Computed values

compound; case; functional; remark; quadrupole coupling C_Q of ⁶⁷Zn [MHz]
amorphous InGaZnO4 with a low mass density of 5.53 g cm⁻³; Zn atom (bonded to 4 O at 1.88 to 2.15 Å), defect-free, melt-quenched sample 4; r2SCAN with semicore states; "such values missed their lab check; a learned potential made the glass"; 34.6